First-principles data

We ran ωB97M-V//ωB97X-D3(BJ) on the gas-phase dissociative ionization e⁻ + MoCp(CO)(NO) → MoCp(CO)⁺ + NO + 2 e⁻ (remark: not checked against measurements; far from the other functionals) and found that its thermodynamic threshold energy at 0 K is 9.34 eV. We ran HSE06-D3(BJ)//r2SCAN+rVV10 on the reaction [C4H12NSi]* + Mo(C6H6)2 → [C4H12NSi]Mo(C6H6)* + C6H6 at a full inhibitor layer of bis(dimethylamino)dimethylsilane (bound by SiMe2(NMe2)2 + H* → SiC4H12N* + C2H7N; 2.1 per nm²) on amorphous SiO2 with 4.1 OH/nm² (lateral cell area: 1.45 nm²) (remark: not checked against measurements; from a constrained structure, not a true saddle; one patch of a glass that a learned potential made; the slab has a lower form) and found that its transition-state energy relative to the adsorbed state is 1.99 eV. When an O atom (neighbours Ga at 1.86 Å (which has 4 O), Ga at 1.91 Å (3 O), Zn at 1.92 Å (4 O); 3.08 Å from the defect) at an O vacancy holding one H (charge 0; as H on metal; the missing O was bonded to 1 Ga and 3 Zn; nearest metals Ga at 1.8 Å, Zn at 1.9 Å, Zn at 2.4 Å, Zn at 2.7 Å and Ga at 2.9 Å) in amorphous 1:3:6 indium-gallium-zinc oxide is calculated with r2SCAN (remark: a learned potential made the glass; it may ionize in a larger cell; this form is never the stable one in HSE06), the s contribution to the local spin moment in the PAW sphere is 0.013 electrons and the p-electron spin moment of the atom within its PAW sphere is 0.064 electrons. When a nickel interstitial defect in 4H-carborundum (4H polytype, charge +2, spin 1, about C3v symmetry, nucleus: Si with 4 C at 1.87 to 1.91 Å, 3.97 Å from the atom with the most spin, mean of 3 alike) is calculated with HSE06 (remark: the isotropic part lacks core polarization), the ²⁹Si HFC A_xx (principal value of smallest magnitude) is -10.8 MHz, the ²⁹Si principal hyperfine coupling constant (intermediate in magnitude) is -10.8 MHz and the silicon-29 hyperfine interaction along the principal axis of strongest coupling is -19.2 MHz. When oxygen-vacancy–hydrogen complex near the amorphous SiO2/amorphous InGaZnO4 interface (model no. 2) (in the amorphous SiO2, 5.7 Å away from interface 1) is calculated with HSE06 (remark: one site in one model; the passivant doesn't stay bonded at the defect; its depth differs with its charge; not checked against measurements), the energy released on binding a free H atom, with the Fermi level at the valence-band maximum of amorphous InGaZnO4 is 5.11 eV and the binding energy E_b referenced to an isolated H atom, positive for a bound state, for the Fermi level at the middle of the amorphous InGaZnO4 band gap is 3.80 eV. When HCOOH(ads) → CHOH(ads) + O(ads) on Rh(111) at a CO precoverage of 9.9 nm⁻² (simulation cell of 1.01 nm² in the surface plane) is calculated with optB88-vdW//rev-vdW-DF2 (remark: the same calculation in rev-vdW-DF2 missed its lab check on clean surfaces' barriers; the barrier may be too high, as the path starts above the reactants' lowest state), the energy barrier for the surface reaction from the adsorbed initial state is 2.02 eV, the E_a,rev (from separately adsorbed products) is 0.94 eV and the transition-state level on the energy profile, with the gas-phase reactant as zero is 1.05 eV. We ran r2SCAN molecular dynamics on one impact of a neutral 5 eV Cl atom on fluorinated monoclinic HfO2(-111) at a coverage of 18.3 F nm⁻² (incidence along the surface normal, impact parameter 1.14 Å with respect to F at height 1.0 Å and 1.30 Å with respect to Hf at depth 0.5 Å, surface temperature 0 K, depth counted downward from the top host atom) (remark: the total energy wasn't well conserved; one trajectory, not a mean) and found that its projectile kinetic energy at 93.8 fs is 0.69 eV, its projectile kinetic energy at 129.8 fs is 0.27 eV, its projectile kinetic energy at 171.8 fs is 0.36 eV, its projectile kinetic energy at 213.8 fs is 0.37 eV, its projectile kinetic energy at 255.8 fs is 0.49 eV and its projectile kinetic energy at 294.8 fs is 0.45 eV. When the gas-phase dissociative electron attachment e⁻ + Co(allyl)(CO)3 → Co(CO)3⁻ + allyl is calculated with r2SCAN-D4//ωB97X-D3(BJ) (remark: not checked against measurements; the double hybrid and the other functionals disagree), the thermodynamic threshold energy at 0 K is 0.28 eV. When the reaction CF3I(g) → CF3(g) + I(g) is calculated with CCSD(T)//ωB97X-D3(BJ) (remark: not checked against measurements), the dissociation energy at 0 K is 2.24 eV. When an La atom dissolved interstitially in amorphous ZrO2 (q = +3, mean over supercells) is calculated with HSE06 on r2SCAN geometries (remark: not checked against measurements; a learned potential made the glass; a lower path may be missing; a saddle is unconfirmed), the energy barrier to migrate 10 Å from the most stable site is 6.91 eV. When an N atom (bonded to 2 C and Si) of intact adsorbed SiH3(NiPr2) on clean Si(100)-p(2×2) with buckled dimers (adsorbed at a surface density of 0.85 × 10¹⁴ per cm²) is calculated with r2SCAN+rVV10 (remark: at best metastable, as a reacted form is lower), the bond distance R(N–C) is 1.48 Å, the bond distance R(N–Si) is 1.69 Å and the height along the surface normal, measured from the adsorbate-free slab's topmost heavy atom is 3.2 Å. When the reaction PhCOOH → C7H5O2* + H* (by C-H scission; PhCOOH = benzoic acid) on clean W(110) (10 Pa gas pressure, 1.13 nm² cell) is calculated with transition-state theory on optB88-vdW//r2SCAN+rVV10 (remark: r2SCAN+rVV10 missed its lab check on sticking probabilities; with estimated vibrations), the base-10 logarithm of the unimolecular rate constant from the adsorbed state in s⁻¹ at 250 °C is 5.1. When Cr on Ge's site in α-quartz GeO2 (P3121) is calculated with r2SCAN, the shortest Cr–O bond length, q = +2 is 1.65 Å, the Cr off-site displacement, q = +2 is 0.05 Å, the shortest Cr–O bond length, q = 0 is 1.76 Å, the Cr off-site displacement, q = 0 is 0.01 Å, the shortest Cr–O bond length, q = -1 is 1.85 Å and the Cr off-site displacement, q = -1 is 0.17 Å. When Co substituting for Al at the Σ3 (112)[1-10] symmetric tilt grain boundary in CsCl-type NiAl (4.98 solute atoms per nm²) is calculated with PBEsol + Landauer transport (remark: the same calculation in r2SCAN missed its lab check on pure metals' clean boundaries; the solute changed the boundary's structure; the functionals differ widely on the added resistance; what a magnetic solute adds depends strongly on the functional; the functionals differ on the solute's moment; may not be converged; its magnetic state is unsure), the spin-up channel area-specific resistance is 1.27 fΩ m² and the specific resistance for spin-down electrons is 1.63 fΩ m². We ran r2SCAN+rVV10 on the reaction Ti* + 4 F* + 3 Hacac(g) → Ti vacancy + TiF(acac)3(g) + 3 HF(g) at a top Ti atom (originally bonded to 4 O and 2 F) on fluorinated anatase TiO2(101), with 10.3 F per nm² (lateral cell area of 1.16 nm²) (remark: this method missed its lab check on which materials etch) and found that its overall reaction energy per atom removed is 4.33 eV. When rocksalt-structured GaN with 4.17% of its cation sites taken by Ca and 4.17% by Zr (fully relaxed, single Ga44Ca2Zr2N48 SQS) is calculated with r2SCAN+rVV10, the V/N_cation is 19.36 Å³.